Crystal  Space group  System  Theory  Remark  Result
Ga2F3  C2/m, No. 12  at 4 gigapascals  DFT (LDA)  -  mean electron effective mass 0.61 m_e
Rb2Ag2ZrSe4  C222, No. 21  at 4 gigapascals  LAK  -  calculated band gap 2.19 eV
CmSi2  I4_1/amd, No. 141  -  DFT-HSE06  doubtful: it relaxed to a cell whose proportions differ from the given one's by over 8%  net magnetic moment 2.31 μB/atom
C34H44  P-1, No. 2  -  HSE06+D3  -  calculated band gap 2.19 eV
Na5AgAs2  R-3m  -  DFT-PBEsol  -  elastic Debye temperature 211.4 K
Pt3AlNi4  Pmm2, No. 25  -  MGGAC  -  net magnetic moment 0.44 μB/atom
TaMo3Se6Te2  Cm, No. 8  +2% [100] uniaxial strain  r2SCAN+D3(BJ)  -  density of states within about 0.4 eV of the Fermi level 0.376 states/eV per atom; energy relative to the unstrained cell 1.107 meV/atom; uniaxial stress, positive in tension 0.770 GPa
TaW2S2Se4  P3m1, No. 156  -  TM  doubtful: it includes the strain energy of another functional's geometry  formation energy -0.78 eV/atom